With r2SCAN meta-GGA, we obtain for tetragonal calcium thioaluminate (space group I4/m) a ρ_calc of 2.206 g/cm³, an average nearest-neighbor distance ⟨dNN⟩ of 2.341 Å, a length of lattice vector a of 7.506 Å, a c-axis length of 5.939 Å and a ⟨dNN⟩ (Al site, 4-fold coordination) of 2.262 Å.
Calculations on trigonal CdGeIn2O5 (space group P3m1) with r2SCAN+rVV10 yield an atomic volume of 13.2 Å³ per atom.